Calculated properties

Zr4Mn (I4/m), (1 0 0)-oriented surface, slab thickness = 11.7 Å by HSE → computed Eg 0.00 eV
LaIrSn3 (I4mm), (1 0 0)-oriented surface, slab thickness = 9.5 Å by r²SCAN → mean nearest-neighbor separation 2.749 Å, geometric slab thickness excluding atomic radii 7.903 Å, minimum nearest-neighbour distance 2.542 Å
Hf2SnSe4Te2 (P3m1), In substituting for Hf (next to 3 Se and 3 Te), 1 in 8 by r²SCAN+D3(BJ) → a-axis length 3.856 Å, unit-cell parameter c 19.45 Å, average bond length at the dopant site (6 nearest neighbors) 2.850 Å, change in cell volume per atom 0.792 %
Ga4C3 (C2/m) by r²SCAN (remark: doubtful: a label or description may not fit the structure that was computed) → b lattice parameter 3.376 Å, unit-cell parameter c 8.985 Å
Mg4Sn3 (Immm), (100) surface, 8.1 Å film by HSE → density of states within about 0.2 eV of the Fermi energy 0.380 states/eV per atom
LaIrSiN (P4/nmm), Sb-on-Si substitution, site fraction 1/8 by r²SCAN → density of states within about 0.4 eV of the Fermi energy 0.288 states/eV per atom
Ca2Pd5PtAl4 (Cmmm) by r²SCAN → density 7.155 g/cc, mean nearest-neighbor separation 2.649 Å, a-axis length 5.598 Å, b lattice parameter 9.712 Å, unit-cell parameter c 7.814 Å, average distance from Pt to its 8 nearest neighbors 2.667 Å
ZrV2Te6 (C2/m), nanosheet, number of layers: 2 by r²SCAN → work function Φ 5.27 eV
HfSc7As4 (I-42m) by r²SCAN → ΔHf -1.07 eV/atom
delafossite CuInO2 (R-3m) by PBEsol+SOC → computed largest energy gap near the Fermi level 0.339 eV, computed energy of the lowest unoccupied state relative to the highest occupied state 0.339 eV
PrAu2In (Fm-3m) by LDA → total magnetic moment per atom 0.52 μ_B/atom
ordered Mg0.25Cd0.25Zn0.5Te0.25Se0.75 (Pm) by GGA-PBEsol (remark: doubtful: the gap is so narrow that the bands may be inverted) → directional harmonic mean hole mass ⟨1/mh*⟩⁻¹ 0.229 m_e